ordered Cd$_{0.5}$Zn$_{0.5}$Se (R3m)
functional: r2SCAN+rVV10
formation energy per atom: -0.75 eV per atom

La3Ga (Pm-3m)
functional: r2SCAN+rVV10
formation energy per atom: -0.32 eV per atom

N$_2$Pb$_3$S$_2$Zr$_2$ (P-3m1)
functional: GGA-PBEsol
formation energy per atom: -0.92 eV per atom

CaH$_5$La (R-3m)
functional: r²SCAN
formation energy per atom: -0.65 eV per atom

ordered Hf$_{0.5}$Zr$_{0.5}$ (P-6m2)
functional: r²SCAN
formation energy per atom: 0.01 eV per atom

Lu2OBrCl5 (Cm)
functional: r2SCAN+D4
formation energy per atom: -2.27 eV per atom

monoclinic O$_2$Zr (P2$_1$/c)
functional: r2SCAN+rVV10
formation energy per atom: -3.80 eV per atom
observed: formation enthalpy = -1100.6 kJ/mol, or -3.8023 eV/atom (baddeleyite)

LaPdSb$_2$ (P4/nmm)
functional: r2SCAN+rVV10
formation energy per atom: -0.98 eV per atom